First-principles data

sample 4 of the a-Ti0.33(Si,Ge)0.67/Si0.5Ge0.5 contact stack with Sb in place of Si in the amorphous layer (site 7, coordination shell of 4 Ti, 2 Ge and 2 Si)
functional: PET-MAD (a learned potential, unrelaxed)
segregation energy relative to the bulk: -0.0552 eV